Simulation summary

Calculations on Ruddlesden-Popper-type Sr4Ti3O10 in which Sr is partly replaced by La and Na (2 and 2, respectively, per 2 formula units) (lowest arrangement found, stress-free, space group Pc, the ideal Ruddlesden-Popper cell's axes a ≤ b) with DFT (PBEsol) (remark: not checked against measurements; the Ruddlesden-Popper cell can't hold tilts that may lower it; its symmetry isn't settled) yield a cell length a of 3.852 Å, a lattice parameter b of 3.852 Å, a cell parameter along the c axis of 28.146 Å, a V/Z of 208.79 Å^3, a mean bridging-anion bond angle between neighbouring octahedra of 165.1 ° and a max(abs(α − 90°), abs(β − 90°), abs(γ − 90°)) of 0.1 °.
With r2SCAN meta-GGA, we obtain for Al1 N1 Ti2 (No. 194) (MAX phase, [0001] uniaxial tension, transverse stresses relaxed) a strain energy at 1% tensile strain of 1.1 meV/atom, a strain energy at 2.5% tensile strain of 6.8 meV/atom, a strain energy at 5% tensile strain of 26.2 meV/atom, a strain energy at 7.5% tensile strain of 56.9 meV/atom, a strain energy at 10% tensile strain of 97.3 meV/atom and a strain energy at 12.5% tensile strain of 145.4 meV/atom.
Calculations on NH2 on acac-precovered Mo(110) (2.3 acac/nm²) (1.75 nm² cell, acac: acetylacetonate) with rev-vdW-DF2 (remark: the layer rearranges into a lower form than its reference) yield a net QTAIM charge on the adsorbate of -0.52 e, a work function shift upon adsorption of -0.12 eV and a highest harmonic wavenumber of the adsorbate of 3410 cm⁻¹.
With rev-vdW-DF2 on r2SCAN+rVV10 geometries, we obtain for the reaction P-O + HBr → P-Br + H-O of one molecule with one P-O bond in borophosphosilicate glass with three B and two P to 14 Si (modelled as Si28B6P4O75) (at one 1.58 Å bond picked for a low transition state and for a low product, with the attacked P bonded to 4 O, and the leaving O to 1 P and 1 Si at an angle of 137° to the bond) (remark: not checked against measurements; the glass is a bond-switching model) an insertion energy of the intact molecule from the gas phase to a site beside the bond in the empty glass of -0.44 eV.
With PBEsol ΔSCF on r2SCAN+rVV10 geometries, we obtain for an S atom (in a molecule with no bond to the surface; bonded to H and C) of intact adsorbed PhSH on Ru(0001) slab with H adatoms in threefold fcc sites at full monolayer coverage (coverage 0.99 × 10¹⁴ cm⁻²) (remark: not checked against measurements; a charge-transfer final state, so the main line may lie higher) a core-level S 2p3/2 binding-energy shift (relative to S bonded to H and C in gaseous PhSH, after adding the adsorbate-free surface's work function) of -1.10 eV.
Calculations on Co on Ge's site in diamond-cubic Ge (Fd-3m) (at the measured lattice, charge -2, spin 3/2, about Td symmetry, nucleus: Ge with 4 Ge at 2.44 to 2.46 Å, 10.11 Å from the atom with the most spin, mean of 12 alike) with PBEsol on HSE06 geometries (remark: the isotropic part lacks core polarization) yield an a_iso(⁷³Ge) of -1.75 MHz and an anisotropic ⁷³Ge hyperfine coupling constant b (A∥ = a + 2b) of -0.08 MHz.
With r2SCAN ΔSCF on r2SCAN+rVV10 geometries, we obtain for an N atom (in C12H30MoN4; bonded to C and Mo, and to W of the surface; one of 2 alike) of reacted Mo(NtBu)2(NMe2)2 (split into C10H24MoN3 (on W) and C2H6N (on W)) on bare W(110) surface (coverage 0.67 × 10¹⁴ cm⁻²) (remark: not checked against measurements; other products may be lower) a core-level N 1s binding-energy shift (relative to N bonded to C and Mo in gaseous Mo(NtBu)2(NMe2)2, after adding the adsorbate-free surface's work function) of -0.29 eV, an initial-state part of the N 1s shift (relative to N bonded to C and Mo in gaseous Mo(NtBu)2(NMe2)2, after adding the adsorbate-free surface's work function) of 1.90 eV and a final-state (screening) part of the N 1s shift (relative to N bonded to C and Mo in gaseous Mo(NtBu)2(NMe2)2, after adding the adsorbate-free surface's work function) of -2.19 eV.
With r2SCAN meta-GGA, we obtain for the O_N substitutional defect near the Al2SiO5/GaN(0001) interface (interface 1 (Al2SiO5 on Ga-polar GaN(0001)), 4.1 Å into the GaN) (remark: one site in one model; shallow levels aren't counted) a thermodynamically stable charge state for all Fermi levels in the GaN gap of 1 e.
Calculations on Cl on O's site in amorphous In-Zn oxide (In:Zn = 1:2) with HISS (remark: a learned potential made the glass; not checked against measurements; a lower hop is often missed; one hop doesn't show how mobile it is) yield a σ_site of the lowest single-jump barrier for Cl migration, charge +1 of 0.91 eV.
With rev-vdW-DF2//r2SCAN+rVV10, we obtain for the etch step (*Si)2(*SiH)Si(NH2) + HF(g) + H2O(g) → (*Si)2SiF(NH2) + *SiH2 + H2O(g) (HF breaking the Si-Si dimer bond, with H2O as the proton's relay) on silicon (100)-(2×1) surface whose dimers each carry one NH2 and one H, with NH2 always on the same side of the row (supercell cross-section 1.18 nm²) (remark: r2SCAN+rVV10 missed its lab check on barriers) an energy barrier from the adsorbed reactants to the transition state of 1.99 eV.
Calculations on the band of the antisymmetric La-O stretch of O bonded to Hf and three La (one mode per cell) at the reacting site after the step HfCl4 → HfCl3* + Cl* on clean hexagonal La2O3(0001) (supercell cross-section 1.2 nm²) with DFT (PBEsol) (remark: not checked against measurements; other bonds also changed, which the equation doesn't show; the product may have lower forms; less sure, as it couples to atoms that were held; rough, from few k-points) yield an integrated IR absorption intensity per cell, summed over both in-plane polarisations of 280 km/mol.
With r2SCAN+rVV10, we obtain for N2 adsorbed on bare GaAs(110) (coverage 0.74 per nm², intact) a surface distortion energy of 0.00 eV, an adsorbate deformation energy of 0.00 eV, an adsorbate-slab interaction energy, excluding deformation energies of -0.18 eV, a nonlocal vdW term of the adsorption energy of -0.10 eV, a change in zero-point vibrational energy on adsorption of 0.02 eV and a highest harmonic vibrational frequency of the adsorbate of 2417 cm⁻¹.
With transition-state theory on HSE06-D3(BJ)//r2SCAN+rVV10 with a ωB97M-V cluster correction, we obtain for the reaction O-Y(MeCp)2* + H2O → O-Y(MeCp)(OH)* + MeCpH (co-reactant's ligand exchange; following O-H* + Y(MeCp)3 → O-Y(MeCp)2* + MeCpH; the grafted Y is bonded to one O and one OH of the surface) on α-cristobalite SiO2(101) with 4.9 single silanols per nm² (1.63 nm² cell) (remark: r2SCAN+rVV10 missed its lab check on barriers; the products lie above the transition state) a log10 of the reaction rate per free site (s⁻¹) from the gas phase at 1 Torr and 200 °C of 1.4, a log10 of the reaction rate per free site (s⁻¹) from the gas phase at 1 Torr and 300 °C of 1.6, a log10 of the reaction rate per free site (s⁻¹) from the gas phase at 1 Torr and 400 °C of 1.7, a log10 of the rate constant (s⁻¹) for reaction from the adsorbed state at 100 °C of -1.2, a log10 of the rate constant (s⁻¹) for reaction from the adsorbed state at 200 °C of 1.6 and a log10 of the rate constant (s⁻¹) for reaction from the adsorbed state at 300 °C of 3.5.
With optB88-vdW//rev-vdW-DF2, we obtain for PCH3 adsorbed on the Al/Cu-terminated (101) surface of θ-CuAl2 (remark: the same calculation in rev-vdW-DF2 missed its lab check) an E_f [CH4(g)/PH3(g)/H2(g) reference] of -0.39 eV.
Calculations on Ru(tmm)(CO)3 adsorbed on Al/Ru-terminated RuAl(110) (tmm: trimethylenemethane) with rev-vdW-DF2 (remark: a pose with a barely broken bond is lower; some starts fell apart, so it may be short-lived) yield a ΔZPE_ads of -0.06 eV, a net QTAIM charge on the adsorbate of -1.85 e, an adsorption-induced work function shift Δφ for a surface area of 1.77 nm² per adsorbate of -0.02 eV and a highest harmonic wavenumber of the adsorbate of 3108 cm⁻¹.
With r2SCAN+rVV10 on rev-vdW-DF2 geometries, we obtain for an ordered monolayer of the thiol C7H8S (R-SH → RS* + H*, R = benzyl, H* on a surface anion) on bare wurtzite ZnO(10-10) (2.39 molecules per nm², 2 per cell) (remark: this kind of calculation missed its lab check; such changes were mostly too negative) a ΔWF upon coating (vacuum-level offset, band bending not included) of -0.99 eV.